Computed values

formula  symmetry  system  theory  La magnetic moment [Bohr magnetons]  defect relaxation volume [Å^3]  shortest lanthanum-carbon distance [Å]  shortest lanthanum-aluminum distance [Å]  shortest lanthanum-tantalum distance [Å]
Ta2AlC  P63/mmc  La on Ta's site  r2SCAN  0  17.2  2.49  2.92  3.16